DFT results

Within a mean-field microkinetic model on rev-vdW-DF2 (worse than guessing on published processes), thermal atomic layer deposition of molybdenum on Mo(110) from bis(cyclopentadienyl)molybdenum dihydride followed by O3 and then H2 (doses: 10 Pa for 2 s then 100 Pa for 10 s then 100 Pa for 10 s, with 5 s purges) (remark: this model missed its lab check; the model has no sink for the precursor's carbon, so any that stays limits growth; saturation is unsure, as dense layers rebuild the surface; self-limited growth, with solid MoO2 favoured) is found to have a net Mo GPC at 200 °C of 1.7 atoms/nm² and a net Mo GPC at 300 °C of 1.5 atoms/nm².